First-principles data

Formula  System  Functional  Remark  Result
Co (0001), bare  MoCl5 adsorbed on a full inhibitor layer of aniline (bound by aniline → C6H6N* + ½ H2; 2.0 per nm²), supercell area of 1.47 nm²  transition-state theory on optB88-vdW//r2SCAN+rVV10  not checked against measurements; the inhibitors move aside, over an unknown barrier; with estimated vibrations  activation energy for molecular desorption from the Arrhenius equation at 400 °C 3.13 eV; log10[k_des,mol (s⁻¹)] at 250 °C -12.2; log10[k_des,mol (s⁻¹)] at 400 °C -5.5; log10[k_des,mol (s⁻¹)] at 550 °C -1.2
amorphous Si2N2O with 1.7 NH2, 3.4 OH and 3.4 NH per nm²  AsH3 adsorbed, 1.18 nm² cell  transition-state theory on optB88-vdW//r2SCAN+rVV10  not checked against measurements; one patch of a glass that a learned potential made; the slab has a lower form  activation energy for molecular desorption from the Arrhenius equation at 250 °C 0.24 eV; log10[k_des,mol (s⁻¹)] at 150 °C 11.8; log10[k_des,mol (s⁻¹)] at 250 °C 12.4; log10[k_des,mol (s⁻¹)] at 350 °C 12.7; log10[k_des,mol (s⁻¹)] at 450 °C 13.0
amorphous Si₃N₄ with 4.3 NH₂ and 4.3 NH per 100 Å² of surface  MoCl5 adsorbed on a full inhibitor layer of butylamine (bound by BuNH2 → C4H11N*; 1.7 per nm²), less one molecule per cell,, supercell area of 1.16 nm²  transition-state theory on HSE06-D3(BJ)//r2SCAN+rVV10  not checked against measurements; a better pose may have been missed; one patch of a glass that a learned potential made; the slab has a lower form; with estimated vibrations  activation energy for molecular desorption from the Arrhenius equation at 400 °C 1.85 eV; log10[k_des,mol (s⁻¹)] at 250 °C 1.3; log10[k_des,mol (s⁻¹)] at 400 °C 5.2; log10[k_des,mol (s⁻¹)] at 550 °C 7.8
amorphous HfO2 with 6.7 OH per nm²  HfI4 adsorbed on a full inhibitor layer of bis(dimethylamino)dimethylsilane (bound by SiMe2(NMe2)2 + H* → SiC4H12N* + C2H7N; 1.7 per nm²), 1.19 nm² cell  transition-state theory on ωB97M-V//r2SCAN+rVV10  not checked against measurements; one patch of a glass that a learned potential made; with estimated vibrations  activation energy for molecular desorption from the Arrhenius equation at 250 °C 0.63 eV; log10[k_des,mol (s⁻¹)] at 150 °C 10.2; log10[k_des,mol (s⁻¹)] at 250 °C 11.7; log10[k_des,mol (s⁻¹)] at 350 °C 12.7
methylated amorphous SiO₂ with 2.8 Si-CH₃/nm² and 1.4 OH/nm² (model of SiOCH)  dicarbonyl(cyclopentadienyl)cobalt adsorbed, supercell area of 1.45 nm²  transition-state theory on r2SCAN+rVV10  not checked against measurements; one patch of a glass that a learned potential made; the slab may have a lower form  activation energy for molecular desorption from the Arrhenius equation at 250 °C 0.63 eV; log10 of the prefactor of molecular desorption in s⁻¹ at 250 °C 17.6; log10[k_des,mol (s⁻¹)] at 150 °C 10.1; log10[k_des,mol (s⁻¹)] at 250 °C 11.5; log10[k_des,mol (s⁻¹)] at 350 °C 12.5; log10[k_des,mol (s⁻¹)] at 450 °C 13.1
bare W(110)  (cyclopentadienyl)tris(dimethylamido)hafnium adsorbed on a full inhibitor layer of trimethoxy(phenyl)silane (bound by SiPh(OMe)3 → SiC9H13O3* + ½ H2; 1.3 per nm²), less one molecule per cell,, 1.48 nm² cell  transition-state theory on optB88-vdW//r2SCAN+rVV10  not checked against measurements; with estimated vibrations  activation energy for molecular desorption from the Arrhenius equation at 250 °C 1.66 eV; log10[k_des,mol (s⁻¹)] at 150 °C 4.2; log10[k_des,mol (s⁻¹)] at 250 °C 8.0; log10[k_des,mol (s⁻¹)] at 350 °C 10.6
Ru (0001), bare  (3-aminopropyl)triethoxysilane adsorbed, supercell area of 1.01 nm²  transition-state theory on r2SCAN+rVV10  crowded by its periodic images  activation energy for molecular desorption from the Arrhenius equation at 250 °C 2.63 eV; log10 of the prefactor of molecular desorption in s⁻¹ at 250 °C 20.6; log10[k_des,mol (s⁻¹)] at 150 °C -10.8; log10[k_des,mol (s⁻¹)] at 250 °C -4.7; log10[k_des,mol (s⁻¹)] at 350 °C -0.7; log10[k_des,mol (s⁻¹)] at 450 °C 2.2
W native oxide, modeled as a-WO₃ with 4.1 OH/nm²  dicarbonyl(cyclopentadienyl)(ethyl)ruthenium adsorbed, supercell area of 1.46 nm²  transition-state theory on r2SCAN+rVV10  not checked against measurements; one patch of a glass that a learned potential made  activation energy for molecular desorption from the Arrhenius equation at 250 °C 0.70 eV; log10 of the prefactor of molecular desorption in s⁻¹ at 250 °C 18.1; log10[k_des,mol (s⁻¹)] at 150 °C 9.8; log10[k_des,mol (s⁻¹)] at 250 °C 11.4; log10[k_des,mol (s⁻¹)] at 350 °C 12.5
amorphous Al₂O₃ with 7.2 OH/nm²  TiCl4 adsorbed, supercell area of 1.11 nm²  transition-state theory on HSE06-D3(BJ)//r2SCAN+rVV10  not checked against measurements; one patch of a glass that a learned potential made; the slab has a lower form  activation energy for molecular desorption from the Arrhenius equation at 250 °C 1.64 eV; log10[k_des,mol (s⁻¹)] at 150 °C -1.7; log10[k_des,mol (s⁻¹)] at 250 °C 2.0; log10[k_des,mol (s⁻¹)] at 350 °C 4.6; log10[k_des,mol (s⁻¹)] at 450 °C 6.4
bare Cu(111)  bis(ethylcyclopentadienyl)ruthenium adsorbed, 0.88 nm² cell  transition-state theory on optB88-vdW//r2SCAN+rVV10  not checked against measurements  activation energy for molecular desorption from the Arrhenius equation at 250 °C 1.11 eV; log10[k_des,mol (s⁻¹)] at 150 °C 3.6; log10[k_des,mol (s⁻¹)] at 250 °C 6.1; log10[k_des,mol (s⁻¹)] at 350 °C 7.8; log10[k_des,mol (s⁻¹)] at 450 °C 9.0
amorphous MoO₃ slab with a surface OH density of 4.1 per nm², modeling the native oxide on molybdenum  HfCl4 adsorbed on a full inhibitor layer of butanethiol (bound by BuSH + OH* → C4H9S* + H2O; 4.1 per nm²), less one molecule per cell,, supercell area of 1.46 nm²  transition-state theory on rev-vdW-DF2//r2SCAN+rVV10  not checked against measurements; one patch of a glass that a learned potential made; with estimated vibrations  activation energy for molecular desorption from the Arrhenius equation at 250 °C 1.11 eV; log10[k_des,mol (s⁻¹)] at 150 °C 4.5; log10[k_des,mol (s⁻¹)] at 250 °C 7.1; log10[k_des,mol (s⁻¹)] at 350 °C 8.8
wurtzite CoO(0001) with 5.7 bridging OH per nm² (a model of native cobalt oxide)  MoCl5 adsorbed on a full inhibitor layer of acetic acid (bound by AcOH + OH* → C2H3O2* + H2O; 5.7 per nm²), less one molecule per cell,, supercell area of 1.40 nm²  transition-state theory on HSE06-D3(BJ)//r2SCAN+rVV10  not checked against measurements; it binds more strongly between the inhibitors; with estimated vibrations  activation energy for molecular desorption from the Arrhenius equation at 400 °C 0.65 eV; log10[k_des,mol (s⁻¹)] at 250 °C 10.8; log10[k_des,mol (s⁻¹)] at 400 °C 12.2; log10[k_des,mol (s⁻¹)] at 550 °C 13.1
clean TiN(100) surface  HfI4 adsorbed, supercell area of 1.16 nm²  transition-state theory on optB88-vdW//r2SCAN+rVV10  not checked against measurements  activation energy for molecular desorption from the Arrhenius equation at 250 °C 3.48 eV; log10[k_des,mol (s⁻¹)] at 150 °C -23.0; log10[k_des,mol (s⁻¹)] at 250 °C -15.0; log10[k_des,mol (s⁻¹)] at 350 °C -9.6; log10[k_des,mol (s⁻¹)] at 450 °C -5.8
Ru(0001) surface covered by disordered RuO₂ with 3.8 OH/nm² (Ru native-oxide model)  tetrakis(dimethylamido)hafnium adsorbed on a full inhibitor layer of (dimethylamino)trimethylsilane (bound by SiMe3(NMe2) + H* → SiC3H9* + C2H7N; 2.5 per nm²), less one molecule per cell,, supercell area of 1.57 nm²  transition-state theory on rev-vdW-DF2//r2SCAN+rVV10  not checked against measurements; its electronic state is in doubt; one patch of a glass that a learned potential made; with estimated vibrations  activation energy for molecular desorption from the Arrhenius equation at 250 °C 0.73 eV; log10[k_des,mol (s⁻¹)] at 150 °C 10.4; log10[k_des,mol (s⁻¹)] at 250 °C 12.1
bare Mo(110)  tetrakis(dimethylamido)hafnium adsorbed on a full inhibitor layer of aniline (bound by aniline → C6H6N* + ½ H2; 2.6 per nm²), 1.54 nm² cell  transition-state theory on rev-vdW-DF2//r2SCAN+rVV10  not checked against measurements; with estimated vibrations  activation energy for molecular desorption from the Arrhenius equation at 250 °C 0.64 eV; log10[k_des,mol (s⁻¹)] at 150 °C 11.4; log10[k_des,mol (s⁻¹)] at 250 °C 12.9
Pt (111), bare  MoO2Cl2 adsorbed on a full inhibitor layer of acetylacetone (enol) (bound by Hacac → C5H7O2* + ½ H2; 2.4 per nm²), supercell area of 1.67 nm²  transition-state theory on r2SCAN+rVV10  not checked against measurements; with estimated vibrations  activation energy for molecular desorption from the Arrhenius equation at 400 °C 0.70 eV; log10 of the prefactor of molecular desorption in s⁻¹ at 400 °C 17.4; log10[k_des,mol (s⁻¹)] at 250 °C 10.6; log10[k_des,mol (s⁻¹)] at 400 °C 12.2; log10[k_des,mol (s⁻¹)] at 550 °C 13.1
AlN(0001), with NH2 on three in four of the top Al atoms and NH3 on the rest  ethanol adsorbed, 1.00 nm² cell  transition-state theory on r2SCAN+rVV10  not checked against measurements; the polar slab has an unscreened field  activation energy for molecular desorption from the Arrhenius equation at 250 °C 0.38 eV; log10 of the prefactor of molecular desorption in s⁻¹ at 250 °C 16.2; log10[k_des,mol (s⁻¹)] at 150 °C 11.7; log10[k_des,mol (s⁻¹)] at 250 °C 12.6
amorphous TiO₂ with 4.1 OH/nm²  MoCl5 adsorbed on a full inhibitor layer of butylphosphonic acid (bound by BuPO3H2 + OH* → PC4H10O3* + H2O; 3.4 per nm²), less one molecule per cell,, supercell area of 1.46 nm²  transition-state theory on r2SCAN+rVV10  not checked against measurements; one patch of a glass that a learned potential made; the reference layer relaxed to a lower form; with estimated vibrations  activation energy for molecular desorption from the Arrhenius equation at 400 °C 1.13 eV; log10 of the prefactor of molecular desorption in s⁻¹ at 400 °C 18.6; log10[k_des,mol (s⁻¹)] at 250 °C 7.7; log10[k_des,mol (s⁻¹)] at 400 °C 10.1; log10[k_des,mol (s⁻¹)] at 550 °C 11.6
bare tetragonal W2N(001), of the β-Mo2N type  MoO2Cl2 adsorbed, supercell area of 1.46 nm²  transition-state theory on optB88-vdW//r2SCAN+rVV10  not checked against measurements; its electronic state is in doubt; the slab has a lower form  activation energy for molecular desorption from the Arrhenius equation at 250 °C 5.94 eV; log10[k_des,mol (s⁻¹)] at 150 °C -51.3; log10[k_des,mol (s⁻¹)] at 250 °C -37.7; log10[k_des,mol (s⁻¹)] at 350 °C -28.5; log10[k_des,mol (s⁻¹)] at 450 °C -21.9
monoclinic ZrO₂(1̄11), hydroxylated (4.5 bridging OH per nm²)  bis(ethylcyclopentadienyl)ruthenium adsorbed on a full inhibitor layer of butylphosphonic acid (bound by BuPO3H2 + OH* → PC4H10O3* + H2O; 4.5 per nm²), less one molecule per cell,, supercell area of 1.33 nm²  transition-state theory on optB88-vdW//r2SCAN+rVV10  not checked against measurements; the reference layer relaxed to a lower form; with estimated vibrations  activation energy for molecular desorption from the Arrhenius equation at 250 °C 1.18 eV; log10[k_des,mol (s⁻¹)] at 150 °C 4.2; log10[k_des,mol (s⁻¹)] at 250 °C 6.9; log10[k_des,mol (s⁻¹)] at 350 °C 8.7